Q: What does transition-state theory on RPBE with r2SCAN+rVV10's prefactor give for an isolated Pb adatom on Ir(100) (remark: the same calculation in r2SCAN+rVV10 missed its lab check on barriers)?
A: The jump rate per path along the easiest diffusion direction at 25 °C is 28000 s⁻¹, the jump rate per path along the easiest diffusion direction at 100 °C is 980000 s⁻¹, the jump rate per path along the easiest diffusion direction at 250 °C is 5.8e+07 s⁻¹ and the jump rate per path along the easiest diffusion direction at 400 °C is 5.5e+08 s⁻¹.

Task: estimate the transition-state theory on rev-vdW-DF2 with r2SCAN+rVV10's prefactor result for a single Ni adatom on bare ZrN(100) (remark: the same calculation in r2SCAN+rVV10 missed its lab check on barriers; the program warned about an electronic state).
Answer: jump rate per path along the easiest diffusion direction at 25 °C 160 s⁻¹, jump rate per path along the easiest diffusion direction at 100 °C 17000 s⁻¹, jump rate per path along the easiest diffusion direction at 250 °C 3.4e+06 s⁻¹ and jump rate per path along the easiest diffusion direction at 400 °C 6.5e+07 s⁻¹

Task: estimate the transition-state theory on rev-vdW-DF2 with r2SCAN+rVV10's prefactor result for a single H adatom on bare CoSi2(111), ending in a Si-Co-Si trilayer (remark: the same calculation in r2SCAN+rVV10 missed its lab check on barriers).
Answer: jump rate per path along the easiest diffusion direction at 25 °C 50000 s⁻¹, jump rate per path along the easiest diffusion direction at 100 °C 2.6e+06 s⁻¹, jump rate per path along the easiest diffusion direction at 250 °C 2.4e+08 s⁻¹ and jump rate per path along the easiest diffusion direction at 400 °C 3e+09 s⁻¹

Q: What does transition-state theory on HSE06//r2SCAN+rVV10 with r2SCAN+rVV10's prefactor give for a single Ir adatom on monolayer h-BN (remark: the same calculation in r2SCAN+rVV10 missed its lab check on barriers; functionals disagree on its spin; only a scale, as the barrier is under 3 kT)?
A: The jump rate per path along the easiest diffusion direction at 100 °C is 2.2e+11 s⁻¹, the jump rate per path along the easiest diffusion direction at 250 °C is 4.6e+11 s⁻¹ and the jump rate per path along the easiest diffusion direction at 400 °C is 6.9e+11 s⁻¹.

Task: estimate the transition-state theory on r2SCAN+rVV10 result for an individual molybdenum atom adsorbed on the (111) surface of platinum under an equibiaxial compressive strain of 1.5% (remark: not checked against measurements; the program warned about an electronic state).
Answer: jump rate per path along the easiest diffusion direction at 25 °C 3.7e+09 s⁻¹, jump rate per path along the easiest diffusion direction at 100 °C 1.8e+10 s⁻¹, jump rate per path along the easiest diffusion direction at 250 °C 1.1e+11 s⁻¹ and jump rate per path along the easiest diffusion direction at 400 °C 2.8e+11 s⁻¹

Task: estimate the transition-state theory on PBEsol result for an isolated Sn adatom on Hf(0001) (remark: the same calculation in r2SCAN+rVV10 missed its lab check on barriers).
Answer: jump rate per path along the easiest diffusion direction at 25 °C 2.6e+09 s⁻¹, jump rate per path along the easiest diffusion direction at 100 °C 9.6e+09 s⁻¹ and jump rate per path along the easiest diffusion direction at 250 °C 4.3e+10 s⁻¹

Q: What does transition-state theory on r2SCAN+rVV10 with RPBE's prefactor give for a single Sb adatom on Ni(100) (remark: this method missed its lab check on barriers)?
A: The jump rate per path along the easiest diffusion direction at 25 °C is 0.065 s⁻¹, the jump rate per path along the easiest diffusion direction at 100 °C is 35 s⁻¹, the jump rate per path along the easiest diffusion direction at 250 °C is 45000 s⁻¹ and the jump rate per path along the easiest diffusion direction at 400 °C is 2.4e+06 s⁻¹.

Task: estimate the transition-state theory on rev-vdW-DF2 with r2SCAN+rVV10's prefactor result for a single Nb adatom on bare AlN(10-10) (remark: the same calculation in r2SCAN+rVV10 missed its lab check on barriers; assumes that the spin changes freely along the path; functionals disagree on its spin).
Answer: jump rate per path along the easiest diffusion direction at 25 °C 3.3 s⁻¹, jump rate per path along the easiest diffusion direction at 100 °C 840 s⁻¹, jump rate per path along the easiest diffusion direction at 250 °C 470000 s⁻¹ and jump rate per path along the easiest diffusion direction at 400 °C 1.6e+07 s⁻¹

Q: What does transition-state theory on PBEsol with r2SCAN+rVV10's prefactor give for a single Cu adatom on Al(111) under 3% of biaxial compression (remark: not checked against measurements; only a scale, as the barrier is under 3 kT)?
A: The jump rate per path along the easiest diffusion direction at 25 °C is 8.9e+11 s⁻¹, the jump rate per path along the easiest diffusion direction at 100 °C is 1.1e+12 s⁻¹, the jump rate per path along the easiest diffusion direction at 250 °C is 1.3e+12 s⁻¹ and the jump rate per path along the easiest diffusion direction at 400 °C is 1.5e+12 s⁻¹.

Q: What does transition-state theory on RPBE with r2SCAN+rVV10's prefactor give for a single W adatom on Cu(111) with Ni in a quarter of its top layer (remark: not checked against measurements; the added element's arrangement is assumed)?
A: The jump rate per path along the easiest diffusion direction at 25 °C is 2.0 s⁻¹, the jump rate per path along the easiest diffusion direction at 100 °C is 500 s⁻¹, the jump rate per path along the easiest diffusion direction at 250 °C is 270000 s⁻¹ and the jump rate per path along the easiest diffusion direction at 400 °C is 8.8e+06 s⁻¹.

Q: What does transition-state theory on rev-vdW-DF2 with r2SCAN+rVV10's prefactor give for an isolated O adatom on the bare NiAl(110) surface (remark: the same calculation in r2SCAN+rVV10 missed its lab check on barriers)?
A: The jump rate per path along the easiest diffusion direction at 25 °C is 0.0015 s⁻¹, the jump rate per path along the easiest diffusion direction at 100 °C is 2.2 s⁻¹, the jump rate per path along the easiest diffusion direction at 250 °C is 8900 s⁻¹ and the jump rate per path along the easiest diffusion direction at 400 °C is 890000 s⁻¹.

Q: What does transition-state theory on PBEsol with r2SCAN+rVV10's prefactor give for an isolated V adatom on Zn(0001) (remark: the same calculation in r2SCAN+rVV10 missed its lab check on barriers)?
A: The jump rate per path along the easiest diffusion direction at 25 °C is 2.2e+08 s⁻¹, the jump rate per path along the easiest diffusion direction at 100 °C is 1.6e+09 s⁻¹, the jump rate per path along the easiest diffusion direction at 250 °C is 1.6e+10 s⁻¹ and the jump rate per path along the easiest diffusion direction at 400 °C is 5.5e+10 s⁻¹.